Computed values

Calculations on ThTeO5 (space group C2/c) with r2SCAN yield an energy spacing of the two uppermost valence bands of 0.15 eV. Calculations on KAuI3 (space group P21/c) with r²SCAN+rVV10 yield an energy spacing of the two uppermost valence bands of 0.00 eV.